Calculated properties

transition-state theory with Eckart tunneling on ωB97M-V//ωB97X-D3(BJ) run on gas-phase oxidative addition Ru(C2H5)Cp(CO) + HBr → RuH(C2H5)CpBr(CO) (remark: this method missed its lab check on rates; may be far slower at low pressure) finished: base-10 logarithm of the limiting high-pressure rate constant k_∞ in cm³ molecule⁻¹ s⁻¹ at 100 °C = -16.5, base-10 logarithm of the limiting high-pressure rate constant k_∞ in cm³ molecule⁻¹ s⁻¹ at 200 °C = -15.7, base-10 logarithm of the limiting high-pressure rate constant k_∞ in cm³ molecule⁻¹ s⁻¹ at 300 °C = -15.1, base-10 logarithm of the limiting high-pressure rate constant k_∞ in cm³ molecule⁻¹ s⁻¹ at 400 °C = -14.7
rev-vdW-DF2 run on hydroxyl-terminated hexagonal La₂O₃(0001) with a surface OH density of 10.0 nm⁻², band of the Hf-O stretch of O bonded to Hf and three La (mixed with the La-O stretch of O bonded to Hf and three La; one mode per cell) at the reacting site before the step O-HfCl3* + H2O → O-HfCl2(OH)* + HCl (earlier: HfCl4 binds at O-H and loses Cl as HCl), slab model with a cell area of 1.2 nm² (remark: one of several forms of this termination) finished: mean bond length ⟨r⟩ of the stretching bonds = 1.964 Å
r²SCAN+rVV10 run on wurtzite Al₀.₆₇Sc₀.₃₃N(0001) film sandwiched between Rh-terminated RhAl(001) electrodes under short-circuit conditions, 8 cation planes thick, ordered alloy with zigzag chains of the rarer cation, CsCl-type RhAl strained to fit the film, abrupt single-domain model, polarized from bottom to top, with one N moved from the film's outermost layer into the electrode at the top interface, one per 83 Å², neutral cell, planes counted from the interface that the polarization points away from (remark: not checked against measurements; the electrode is strained by up to 5.3%) finished: cation–anion polar displacement along the film normal in cation plane 7 = 0.47 Å, cation–anion polar displacement along the film normal in cation plane 8 = 0.56 Å
r²SCAN with a full core hole run on amorphous phase of In-Ga-Zn-O with 1:3:6 cation stoichiometry, O atom (of a hydroxyl; neighbours Zn at 2.01 Å (which has 4 O), Zn at 2.01 Å (4 O), Ga at 2.03 Å (5 O); H at 0.997 Å; 1.0 Å from the defect) at interstitial H (charge +1; as a hydroxyl; nearest metals Zn at 2.3 Å, Zn at 2.4 Å, Ga at 2.5 Å, Zn at 2.6 Å and Ga at 2.7 Å) (remark: such values missed their lab check; a learned potential made the glass) finished: oxygen K-edge absorption threshold shift ΔE relative to the same atom in the absence of the defect = 1.76 eV, O K-edge XAS spectral centroid relative to that of the same atom in the absence of the defect = 0.72 eV